{"formula": "aqueous conversion of [TiO(C6H5O3)(OH)3]²⁻ (distorted octahedral, singlet, ligand bound by 1 carbonyl O and 1 phenolic O) to [TiO(C6H5O3)(OH)3]²⁻ (trigonal bipyramidal, singlet, ligand bound by 1 phenolic O)", "case": "ligand, in any protonation state: maltolate", "xc": "ωB97M-V/SMD//B3LYP-D4 with no outer waters", "remark": "not checked against measurements", "standard Gibbs energy change at 25 °C [kJ/mol]": 12.5}